Calculated properties

[harmonic transition-state theory on optB88-vdW//rev-vdW-DF2] Cl–H bond cleavage in adsorbed HCl on Ir(111), leaving Cl* and H* (remark: the same calculation in rev-vdW-DF2 missed its lab check on barriers): log10 k_fwd (s⁻¹) at 200 °C = 11.8, log10 k_fwd (s⁻¹) at 300 °C = 11.8, log10 k_fwd (s⁻¹) at 400 °C = 11.8, 300 °C reverse rate constant per site at unit coverages, log10(k/s⁻¹) = 3.6, log10 of the reaction probability per gas-surface collision at 300 °C = -0.2
[RPBE on rescaled rev-vdW-DF2 geometries] layer of atomic H on the Al-terminated RuAl(100) surface, θ_H = 9.8 atoms/nm² (remark: the same calculation in rev-vdW-DF2 missed its lab check on pure metals): mean adsorption energy per H atom (H taken from gaseous ½ H2, negative if exothermic) = -0.06 eV
[transition-state theory on r2SCAN+rVV10] native copper oxide modeled as Cu2O(100) with 5.6 bridging OH nm⁻², reaction Hf(NMe2)4 → Hf(NMe2)3* + NMe2* (Hf(NMe2)4 = tetrakis(dimethylamido)hafnium) at a full inhibitor layer of aniline (bound by aniline + OH* → C6H6N* + H2O; 4.2 per nm²), cell footprint 1.43 nm², gas pressure set to 10 Pa (remark: not checked against measurements; from a constrained structure, not a true saddle; the final products' energy is unknown; with estimated vibrations): log10 of the net rate per site in s⁻¹ at 150 °C, for this reaction in the absence of competing ones = -57.2, log10 of the net rate per site in s⁻¹ at 250 °C, for this reaction in the absence of competing ones = -47.3, log10 of the net rate per site in s⁻¹ at 350 °C, for this reaction in the absence of competing ones = -40.6
[ωB97M-V//ωB97X-D3(BJ)] gas-phase dissociative ionization e⁻ + GeMe → Ge⁺ + CH3 + 2 e⁻ (remark: not checked against measurements): 0 K thermochemical threshold energy = 10.27 eV
[DFT (r2SCAN)] W2N (fcc metal with ordered N in half of its octahedral holes)(001) / fcc Cu(111) junction, lower crystal first, 3:10 ratio of surface cells, max. strain 1.1%, 14° between close-packed directions of adjacent crystals (remark: an idealized interface): net Bader charge on the lower W2N per unit interface area = 1.1 e/nm², Bader charge per area on the upper Cu (positive = electron loss) = -1.1 e/nm²
[DFT (r2SCAN)] gallium antimonide (space group F-43m, cubic), (111) CTB, rotation-type twin, compressed by 3% perpendicular to the fault plane, constant-stress enthalpy including the work term, boundary-to-boundary separation 34 Å (remark: not checked against measurements; a shift away from the gap comes only from the repetition): calculated bandgap narrowing = 0.038 eV, ΔE_v relative to the perfect crystal = -0.003 eV, CBM shift relative to the perfect crystal = -0.041 eV
[scalar-relativistic r2SCAN] an isolated pair of neutral Li and Nb atoms, lowest electronic state found, spin-unrestricted: spin-squared expectation value ⟨S²⟩ at 0.8 Å = 0.00, spin-squared expectation value ⟨S²⟩ at 0.9 Å = 0.00, spin-squared expectation value ⟨S²⟩ at 1 Å = 0.00, spin-squared expectation value ⟨S²⟩ at 1.1 Å = 0.00, spin-squared expectation value ⟨S²⟩ at 1.2 Å = 0.00, spin-squared expectation value ⟨S²⟩ at 1.3 Å = 2.01
[ωB97M-V//ωB97X-D3(BJ)] the gas-phase ion-pair formation e⁻ + HiPr-fmd → (CH3)2CHNHCHNC(CH3)2⁺ + H⁻ + e⁻, parent molecule: N,N'-diisopropylformamidine (remark: not checked against measurements): 0 K thermochemical threshold energy = 8.04 eV